DFT results

crystal, space group, case, functional, remark, result
wurtzite gallium(III) nitride, P63mc, "fluorine–iron complex (F_i–Fe_Ga), overall spin moment 3 μB when the defect charge is +1, 4 μB when it is 0, metastable arrangement when it is 0", DD-r2SCAN, the same atoms are lower as another defect; may be a broken-symmetry spin state; the pair isn't bound at some charges; from an extrapolated curve; such values missed their lab check, "relaxation energy (charge +1, from the geometry of charge 0) 0.63 eV; Huang Rhys factor (charge +1, from the geometry of charge 0) 18"
low quartz (silicon dioxide), -, "tin–sulfur complex (Sn_Si–S_O), overall spin moment 0 μB when the defect charge is +2, 1 μB when it is +1, metastable arrangement when it is +1", HSE06 hybrid DFT, it has rearranged away from the named sites; one charge is never the lowest (negative U); such values missed their lab check, "relaxation energy (charge +2, from the geometry of charge +1) 1.60 eV; relaxation energy (charge +1, from the geometry of charge +2) 1.92 eV"
α-aluminium oxide, -, "silicon replacing aluminum (Si_Al), μ_tot(q = +1) = 0 μB, μ_tot(q = 0) = 1 μB", DD-r2SCAN, one charge is never the lowest (negative U); from an extrapolated curve; such values missed their lab check, "relaxation energy (charge 0, from the geometry of charge +1) 2.99 eV; Huang Rhys factor (charge 0, from the geometry of charge +1) 61"
silicon-I, -, substitutional niobium atom (Nb_Si), r2SCAN with HSE06 band edges, -, relaxation energy (hole capture at charge -1) 0.08 eV; mean phonon energy (hole capture at charge -1) 36 meV; lower bound on the Huang Rhys factor (hole capture at charge -1) 2.3; classical barrier to nonradiative capture (hole capture at charge -1) 1.16 eV; emission width at 300 K (hole capture at charge -1) 0.17 eV
4H-silicon carbide, -, "phosphorus–arsenic complex (P_C–As_Si), on the hexagonal site of C and the quasi-cubic site of Si, magnetic moment 0 μB at charge +2 and 1 μB at charge +1, metastable configuration at charge +2", DD-r2SCAN, the same atoms are lower as another defect; one charge is never the lowest (negative U); the pair isn't bound at some charges; from an extrapolated curve; such values missed their lab check, "relaxation energy (charge +1, from the geometry of charge +2) 0.51 eV; Huang Rhys factor (charge +1, from the geometry of charge +2) 14"